Calculated properties

GW (G0W0 from HSE06) gives K$_{2}$In$_{2}$IBr$_{5}$ (P1) a calculated smallest direct gap of 2.939 eV.

HSE06 gives NaScS2 (R-3m) a calculated smallest direct gap of 3.659 eV.

r²SCAN+D3(BJ) gives MgGa$_{2}$Te$_{4}$ (I422) (external pressure of 2 GPa) (remark: doubtful: the gap is so narrow that the bands may be crossed or inverted) a calculated smallest direct gap of 0.195 eV.

revM11 predicts that BaScSiF (P4/nmm) has a calculated smallest direct gap of 5.647 eV.

HSE06 gives CdHg3MgSe5 (Imm2) (at 1.5 GPa) a calculated smallest direct gap of 0.837 eV and a median energy of the optical transitions of 4.827 eV.

HSE06 predicts that Cd$_{2}$Zn$_{4}$STe$_{2}$Se$_{3}$ (Cm) ((001) in-plane biaxial strain of -2%) has a calculated smallest direct gap of 1.798 eV, an energy relative to the unstrained cell of 7.749 meV/atom and a mean in-plane stress, positive in tension of -2.226 GPa.

HSEsol gives CsGaBr6 (P1) a calculated smallest direct gap of 3.473 eV.

HSE06 predicts that Pb$_{2}$HfO$_{4}$ (I4/mmm) (external pressure of 12 GPa) has a calculated smallest direct gap of 2.738 eV.

HSE06+D3(BJ) gives C$_{22}$H$_{8}$NiO$_{6}$S$_{12}$ (P2$_{1}$/c) a calculated smallest direct gap of 0.846 eV.

sX-LDA gives InAlSbAs (Pmm2) (using the InGaSbAs cell parameters) a calculated smallest direct gap of 0.586 eV.

HSE06 gives WSe$_{3}$O$_{12}$ (C2) (-2% uniaxial strain parallel to [001]) a calculated smallest direct gap of 1.810 eV, an energy relative to the unstrained cell of 3.541 meV/atom and a uniaxial stress, positive in tension of -5.568 GPa.

HSE06 predicts that Ga$_{4}$AlInN$_{6}$ (R3) ((11$\bar{2}$0) in-plane biaxial strain of +2%) has a calculated smallest direct gap of 2.728 eV, an energy relative to the unstrained cell of 10.57 meV/atom and a mean in-plane stress, positive in tension of 7.159 GPa.

r2SCAN gives C$_{10}$H$_{8}$As$_{3}$O$_{6}$Ta (C2) a calculated smallest direct gap of 1.867 eV.

HSE06@PBE gives KNaTa$_{2}$O$_{6}$ (Amm2) ((100) in-plane biaxial strain of +3%, no out-of-plane cell relaxation) a calculated smallest direct gap of 4.610 eV.

HISS+SOC gives W$_{2}$S$_{3}$Se (R3m) (15% unlike-species pairs, R3m ordering) a calculated smallest direct gap of 1.131 eV.

PBEsol predicts that ZnSiO$_{3}$ (R32) ((0001) in-plane biaxial strain of -1.5%) has a calculated smallest direct gap of 3.713 eV.

HSE06+D3 predicts that C4Cl4S3 (P-1) (+0.75% biaxial strain in the (001) plane) has a calculated smallest direct gap of 3.341 eV, an energy relative to the unstrained cell of 0.013 meV/atom and a mean in-plane stress, positive in tension of 0.104 GPa.

GFN1-xTB (tight binding) predicts that W$_{4}$S$_{2}$Se$_{5}$Te (P3m1) has a calculated smallest direct gap of 1.112 eV.

GW (G0W0 from HSE06) predicts that Cs$_{2}$BaSrTe$_{2}$F$_{2}$ (P4mm) has a calculated smallest direct gap of 2.764 eV.

AM05 gives In$_{3}$Ga$_{5}$P$_{6}$As$_{2}$ (R3m) a calculated smallest direct gap of 0.382 eV.

B1WC predicts that In$_{7}$GaSe$_{4}$S$_{4}$ (P3m1) ((0001) in-plane biaxial strain of +3%) has a calculated smallest direct gap of 0.824 eV.

HSE06 predicts that SnSbSe (Pnna) has a calculated smallest direct gap of 1.649 eV.

B1WC gives SrHF (P4/nmm) a calculated smallest direct gap of 3.853 eV.

HSEsol gives BaGa$_{2}$B$_{2}$O$_{7}$ (Cmcm) a calculated smallest direct gap of 5.903 eV.